Boltzmann equation in r²SCAN+U predicts that YCu3O2(SeO3)2Cl (space group Pmmn) has a mean phonon Γ/ω at room temperature (r2SCAN+U BTE) of 9.46 %.